Formula & Case & Method & Remark & Result \\
\hline
elementary step SiI2N(C(CH3)(NCH3))(CH3)* → SiI2* + Me-amd* on the silicon-terminated (111) surface of CoSi2 & Me-amd: N,N'-dimethylacetamidinate & r²SCAN+rVV10//rev-vdW-DF2 & the same calculation in rev-vdW-DF2 missed its lab check & activation energy from the adsorbed reactant 0.62 eV \\
dissociation step *Mo(CO)(NO) → *Mo(NO) + *CO on the (321) facet of Mo & - & r²SCAN+rVV10//rev-vdW-DF2 & the same calculation in rev-vdW-DF2 missed its lab check; a lower path, on which other bonds change too, may exist & activation energy from the adsorbed reactant 0.85 eV \\
CH3CC* → CH2CC* + H* on Ru(10-11) & - & optB88-vdW//rev-vdW-DF2 & the same calculation in rev-vdW-DF2 missed its lab check & activation energy from the adsorbed reactant 0.76 eV \\
decomposition of MoCl5* to MoCl4* + Cl* over silicon-terminated Mo3Si(110) with preadsorbed iodine (5.2 atoms/nm²) & surface cell area 1.35 nm² & RPBE//rev-vdW-DF2 & an adsorbed state may be short-lived & activation energy from the adsorbed reactant 0.07 eV \\
Al(CH3)F(a) → Al(CH3)(a) + F(a) on IrAl(110)-Al/Ir & - & r²SCAN+rVV10//rev-vdW-DF2 & the same calculation in rev-vdW-DF2 missed its lab check & activation energy from the adsorbed reactant 1.02 eV \\
reaction Ta((CH3)3CN)(N(CH3)2)2(NH)* → Ta((CH3)3CN)(N(CH3)2)2* + NH* on N-terminated ε-TaN(10-11) & - & rev-vdW-DF2 & this method missed its lab check & activation energy from the adsorbed reactant 0.63 eV \\
reaction Rh(acac)(cod)* → Rh(CH3C(O)CHC(CH2)O)(cod)* + H* on Rh(111) precovered with 3.8 NH per nm² & 1.57 nm² cell, acac: acetylacetonate, cod: 1,5-cyclooctadiene & rev-vdW-DF2 & this method missed its lab check on clean surfaces' barriers; the barrier may be too high, as the path starts above the reactants' lowest state & activation energy from the adsorbed reactant 0.75 eV; change in transition-state energy from the clean surface, with both energies relative to the gas 1.08 eV \\
reaction Ti(CH3CH(CH3)O)2(NH3)* → Ti(CH3CH(CH3)O)2(NH2)* + H* on N/Ti-terminated TiN(100) & - & optB88-vdW//rev-vdW-DF2 & the same calculation in rev-vdW-DF2 missed its lab check; the barrier may be too low, as DFT didn't follow the whole path & activation energy from the adsorbed reactant 0.45 eV \\
scission of CH3NCH2* into CH3NCH* and H* on the (100) face of the δ phase of Ni2Si terminated by Ni (axes b < a < c) & - & RPBE//rev-vdW-DF2 & - & activation energy from the adsorbed reactant 0.55 eV; apparent activation energy relative to the gas-phase reactant -0.28 eV \\
AlH2Br(a) → AlHBr(a) + H(a) on Al3Sc(111)-Al/Sc & - & RPBE//rev-vdW-DF2 & - & activation energy from the adsorbed reactant 0.01 eV; apparent activation energy relative to the gas-phase reactant -1.11 eV \\
reaction cyclo[C(CCH2)CCHCHCH]* → cyclo[CCCHCHCH]* + CH2C* on Ru/Si-terminated CsCl-type RuSi(110) & - & optB88-vdW//rev-vdW-DF2 & the same calculation in rev-vdW-DF2 missed its lab check & activation energy from the adsorbed reactant 1.65 eV \\
the reaction cyclo[CCH2CHCHCHCHCHCH]* → CH2CCHCHCHCHCHCH* on Al-terminated θ-CuAl2(001) & - & rev-vdW-DF2 & this method missed its lab check & activation energy from the adsorbed reactant 1.23 eV \\
the reaction Al(acac)(CH3)* → Al(CH3)* + acac* on Al/Ni-terminated NiAl(110) & acac: acetylacetonate & r²SCAN+rVV10//rev-vdW-DF2 & the same calculation in rev-vdW-DF2 missed its lab check; DFT didn't follow the whole path & activation energy from the adsorbed reactant 1.07 eV \\
CH3C(CH2)NCCH2(a) → CH3C(CH2)N(a) + CH2C(a) at the Si-terminated NiSi2(111) surface & - & r²SCAN+rVV10//rev-vdW-DF2 & the same calculation in rev-vdW-DF2 missed its lab check & activation energy from the adsorbed reactant 1.17 eV; apparent activation energy relative to the gas-phase reactant -1.59 eV \\
*AlClF2 → *AlF2 + *Cl on Al3Ti(110) (Al-terminated) & - & RPBE//rev-vdW-DF2 & - & activation energy from the adsorbed reactant 0.40 eV; apparent activation energy relative to the gas-phase reactant -1.11 eV \\
dissociation of adsorbed cyclo[CH(SiI)CHCHCHCH] into adsorbed Cp and adsorbed SiI on Si-terminated C54-TiSi2(111) & - & r²SCAN+rVV10//rev-vdW-DF2 & the same calculation in rev-vdW-DF2 missed its lab check & activation energy from the adsorbed reactant 0.72 eV \\
surface reaction CHOH_ads → COH_ads + H_ads on NiSi(010) terminated by both Ni and Si atoms (axis convention b < a < c) & - & r²SCAN+rVV10//rev-vdW-DF2 & the same calculation in rev-vdW-DF2 missed its lab check & activation energy from the adsorbed reactant 1.09 eV \\
formation of CH* and OH* from CHOH* on (10-11)-oriented hexagonal MoSi2 with a terminating Si layer & - & RPBE//rev-vdW-DF2 & - & activation energy from the adsorbed reactant 0.59 eV \\
the reaction CH3C(CH3)NH* → CH3C(CH3)N* + H* on W(110) & - & rev-vdW-DF2 & this method missed its lab check & activation energy from the adsorbed reactant 0.61 eV; apparent activation energy relative to the gas-phase reactant -1.67 eV \\
reaction Al(Me-amd)(CH3)2* → Al(CH3)2* + Me-amd* on Cu(111) & Me-amd: N,N'-dimethylacetamidinate & rev-vdW-DF2 & this method missed its lab check; the top lies below the separated reactants or products & activation energy from the adsorbed reactant 0.52 eV; apparent activation energy relative to the gas-phase reactant -0.43 eV \\
*TaCl5 → *TaCl4 + *Cl on Al3Ta(110) (Al-terminated) & - & r²SCAN+rVV10//rev-vdW-DF2 & the same calculation in rev-vdW-DF2 missed its lab check; the program warned about an electronic state & activation energy from the adsorbed reactant 0.36 eV; apparent activation energy relative to the gas-phase reactant -2.21 eV \\
dissociation of adsorbed AlH2Br into adsorbed AlH2 and an adsorbed Br atom on Al-terminated γ-TiAl(110) & - & rev-vdW-DF2 & this method missed its lab check; a bond is so stretched that an adsorbate may be little more than its pieces & activation energy from the adsorbed reactant 0.49 eV \\
reaction Ru(chd)(CO)2* → Ru(chd)(CO)* + CO* on Al-terminated RuAl(100) & chd: 1,3-cyclohexadiene & rev-vdW-DF2 & this method missed its lab check & activation energy from the adsorbed reactant 1.56 eV \\
surface reaction cyclo[CH2CH2CH2CHCHCH](ads) → chd(ads) + H(ads) on Ir(211) & chd: 1,3-cyclohexadiene & RPBE//rev-vdW-DF2 & - & activation energy from the adsorbed reactant 0.54 eV \\